compound  case  functional  remark  ⁹¹Zr nuclear quadrupole coupling constant (NQCC) [MHz]
monoclinic ZrO2  O-O pair (O_{i}–O_{i}), charge +1, spin 1/2, about C1 symmetry, nucleus: Zr with 8 O at 2.10 to 2.28 Å, 2.22 Å from the atom with the most spin  r2SCAN on HSE06 geometries  the sign means little, as η is near 1  -29.3